First-principles data

one adsorbed Cu atom at a B-type step (triangular microfacet) of Cu(111) with an alternating Cu–Ge step edge by transition-state theory on RPBE with r2SCAN+rVV10's prefactor (remark: the same calculation in r2SCAN+rVV10 missed its lab check on barriers; the added element's arrangement is assumed) -> step-edge diffusion hop rate per path along the lower side of the step at 25 °C 4e+06 s⁻¹, step-edge diffusion hop rate per path along the lower side of the step at 100 °C 5.8e+07 s⁻¹, step-edge diffusion hop rate per path along the lower side of the step at 250 °C 1.2e+09 s⁻¹, step-edge diffusion hop rate per path along the lower side of the step at 400 °C 6.8e+09 s⁻¹